Simulation summary

Formula, Theory, Remark, Calculated insulator gap [eV]
a-HfZnO3 on 4H-SiC, dielectric-dependent PBE0, a learned potential made the glass, 5.010
a-AlPO4 on 4H-SiC, dielectric-dependent PBE0, a learned potential made the glass, 9.065
a-Ta0.9Ca0.1O2.35 on GaN, dielectric-dependent PBE0, a learned potential made the glass, 5.727
a-Ca2Y2O5 on GaN, dielectric-dependent PBE0, a learned potential made the glass, 5.328
a-Sc0.7Mg0.3O0.82N0.35 on GaN, dielectric-dependent PBE0, a learned potential made the glass, 4.190
a-Be2Ta2O7 on GaN, dielectric-dependent PBE0, a learned potential made the glass, 6.199
a-Sc0.9Lu0.1O1.5 on GaN, dielectric-dependent PBE0, a learned potential made the glass, 5.891
a-Si0.9Mg0.1O1.9 on 1L-MoS2, dielectric-dependent PBE0, a learned potential made the glass; this method failed its lab check, 8.866
a-Y0.8Al0.2O1.5 on 4H-SiC, dielectric-dependent PBE0, a learned potential made the glass, 6.093
a-Nb0.9B0.1O2.4 on SiGe, dielectric-dependent PBE0, a learned potential made the glass; this method failed its lab check, 5.330
a-Ti0.6Ta0.4O2.2 on Si, dielectric-dependent PBE0, a learned potential made the glass; this method failed its lab check, 4.979
a-Sr0.8Hf0.2O1.2 on GaN, dielectric-dependent PBE0, a learned potential made the glass, 4.815
a-Ga0.9Sc0.1O0.91N0.39 on 4H-SiC, dielectric-dependent PBE0, a learned potential made the glass, 3.576
a-Sc0.6La0.4O1.5 on 1L-MoS2, dielectric-dependent PBE0, a learned potential made the glass; this method failed its lab check, 5.620
a-B0.9Ga0.1O1.5 on 4H-SiC, dielectric-dependent PBE0, a learned potential made the glass, 9.458
amorphous Sc0.7In0.3O1.5 on GaN, dielectric-dependent PBE0, a learned potential made the glass, 4.580